- Si2CN4 [Aea2], point defect Zr_C: DFT-HSE06 (remark: less sure for a partly filled d or f shell; the host's gap may be too narrow) charge-state transition level (+/0) referenced to the VBM 1.62 eV, charge-state transition level (+/0) under the CBM 4.16 eV
- the aqueous equilibrium [Ru(C2H7NO)(H2O)4]²⁺ + C2H7NO ⇌ [Ru(C2H7NO)2(H2O)2]²⁺ + 2 H2O, ligand, in any protonation state: ethanolamine: LC-ωPBE-D3(BJ)/SMD//B3LYP-D4 with no outer waters (remark: the same calculation in ωB97M-V/SMD missed its lab check; the method's mean absolute error on like measurements is 10.4 log units) log K for binding at 25 °C 12.1
- rutile GeO2 [P4_2/mnm], point defect V_Ge, spin magnetic moments of 2 and 1 μB in charge states -2 and -3, respectively: DFT-HSE06 mass-weighted atomic displacement between the relaxed -2 and -3 charge states 2.30 amu^½ Å, maximum atomic displacement between charge states -2 and -3 0.17 Å
- amorphous In-Ga oxide (In:Ga = 3:1), O atom (neighbours Ga at 1.88 Å (which has 3 O), In at 2.20 Å (6 O), In at 2.20 Å (5 O), In at 2.26 Å (6 O); 3.41 Å from the defect) at an O vacancy holding one H (charge -1; as H on metal; the missing O was bonded to 3 In and 1 Ga; nearest metals Ga at 1.7 Å, In at 1.9 Å, In at 2.4 Å, In at 2.5 Å and In at 3.6 Å): LAK ΔSCF on r2SCAN geometries (remark: not checked against measurements; a learned potential made the glass; it may ionize in a larger cell; metals trap two of the electrons, and in HSE06 such forms are almost never as stable as charge +1; without the cell's charged background, about 0.2 eV higher per unit of positive charge) O 1s core-level binding energy shift relative to the O average in the defect-free film -0.01 eV
- clean (110) surface of molybdenum, band of the antisymmetric deformation of CH3 bonded to C (2 modes per cell) at the reacting site after the step EtSH → SEt* + H* (EtSH dissociates at a bond to H), 1.1 nm² surface cell: rev-vdW-DF2 (remark: not checked against measurements; the product may have lower forms) out-of-plane IR intensity per cell 3.3 km/mol
- Ta2N [P-31m], iron diffusion via vacancies, substitutional on the Ta site, paired with V_Ta: PBEsol on r2SCAN geometries (remark: the same calculation in r2SCAN missed its lab check) diffusion activation energy at constant vacancy concentration 2.76 eV
- reaction Sc(MeCp)3* → Sc(cyclo[C(CH2)CHCHCHCH])(MeCp)2* + H* on Al/Sc-terminated Al3Sc(111) precovered with 3.4 C2H5 per nm², supercell area of 2.03 nm²: r2SCAN+rVV10//rev-vdW-DF2 (remark: the same calculation in rev-vdW-DF2 missed its lab check on clean surfaces' barriers; the surface itself rearranges; the layer rearranges into a higher form than its reference, and a lower one may exist) activation energy from the adsorbed reactant 1.09 eV, change in transition-state energy from the clean surface, with both energies relative to the gas 0.80 eV
- amorphous In-Zn-O with In:Zn = 1:3, O vacancy holding one H (charge 0; with one electron trapped on metals): HSE06 on r2SCAN geometries (remark: not checked against measurements; a learned potential made the glass; such forms are almost never the stable ones; most sites may ionize in a larger cell; some sites aren't minima in HSE06) rms width of the whole ESR spectrum from In, Ga and H hyperfine splittings (mean of 4 sites) 180.8 mT, σ of the entire EPR pattern (In, Ga and H hfs), min of 4 sites 13.7 mT, SD of the complete ESR hyperfine pattern from In, Ga and H (maximum of 4 sites) 486.8 mT, 1σ variation in the total rms hyperfine broadening of the ESR spectrum by In, Ga and H nuclei over 4 sites 209.5 mT
- the aqueous oxidation of the Ge-H bond of GeH2(GeH3)-H (a cluster model of germanium) by peracetic acid with HF, 3 further explicit waters, etchant at 1 mol/L, its parts already together, one-step oxidation: PBE0-D3(BJ)/SMD//B3LYP-D4 (remark: this method missed its lab check) Gibbs energy change ΔG for forming the prereaction complex from the separated reactants at 25 °C 23.3 kJ mol⁻¹, G(TS) − G(separated reactants) at 25 °C for the step that forms Ge–O and H–O, breaks Ge–H and O–O and transfers 2 H 100.4 kJ mol⁻¹, free energy of the product complex with respect to the isolated reactants at 25 °C -350.4 kJ mol⁻¹
- α-quartz SiO2, point defect Os_Si, q = -1, S = 3/2, approximately C2 symmetry: DFT-HSE06 total net spin on oxygen atoms 0.71 electrons, total net spin on osmium atoms 2.27 electrons, total net spin on silicon atoms 0.02 electrons
- Ta5N6 [P6_3/mcm], interstitial bismuth diffusion: optB86b-vdW on r2SCAN geometries (remark: not checked against measurements) relative energy of the true interstitial configuration, referenced to the most stable configuration with the atom on a host site 0.21 eV
- F diffusion along the Σ11 (332)[1-10] symmetric tilt grain boundary in bcc W: RPBE (remark: the same calculation in r2SCAN missed its lab check) interstitial F E_m ∥ [1-10] 2.39 eV, interstitial F E_m ∥ [11-3] 0.93 eV